Formula & Symmetry & Case & Functional & Remark & Result & experimental value \\
\hline
Ti₂TaSi₂C₅ & P3m1, no. 156 & - & WC & - & volume 12.2 Å3/atom & - \\
Ga₂V₆C & I4/mmm, no. 139 & - & PBEsol & - & N(E) within ~0.2 eV of E_F 0.842 states/eV per atom & - \\
NiIr & I4₁/amd, no. 141 & - & HSE06 & - & N(E) within ~0.2 eV of E_F 0.712 states/eV per atom; Fermi-surface average of v_F 4.653 10⁵ m/s; isotropic shear modulus μ (Hill approximation) 142.4 GPa; Young's modulus E in the Hill approximation 370.6 GPa; C11 423.7 GPa; C12 275.9 GPa & - \\
Pt₃Fe & P4/mmm, no. 123 & - & PBEsol & not the ground state & N(E) within ~0.2 eV of E_F 1.102 states/eV per atom; Fermi-surface average of v_F 3.978 10⁵ m/s; DOS spin polarization near E_F 8.90 %; largest local spin magnetic moment μ_spin 2.876 Bohr magnetons; orbital magnetic moment μ_L of the most magnetic species 0.074 Bohr magnetons & Pt3Fe (Cu3Au type, Pm-3m): ordered moment 3.3 μB (for Fe, atomically ordered, neutron diffraction) \\
Hf5MoIr4 & P4/mmm & - & SevenNet-l3i5 (machine-learned potential) & - & C44 18.15 GPa; Hill-averaged Poisson ratio 0.464 & - \\
Ge₂H₆O₂S & Cmcm, no. 63 & [010] axis strained uniaxially by -2.25% & GW (G₀W₀@HSE06) & - & theoretical band-gap energy 5.66 eV & - \\
PtCo₃ & I4/mmm, no. 139 & [001] axis strained uniaxially by -3% & MEAM (force field) & - & energy relative to the unstrained structure 5.410 meV atom⁻¹; uniaxial stress (tension positive) -4.485 GPa & - \\
Ru₄Ag₃ & R3̄m, no. 166 & - & PBEsol & - & volume 14.8 Å3/atom & - \\